Calculated properties

single Al atom adsorbed at the B step edge (triangular microfacet) of Au(111) by DFT (PBEsol) (remark: the same calculation in r2SCAN+rVV10 missed its lab check on metal adatoms; the adatom is metastable, as it's lower once it enters or rearranges the surface) → adsorption energy at the step's foot, from the free atom (negative if bound) -4.644 eV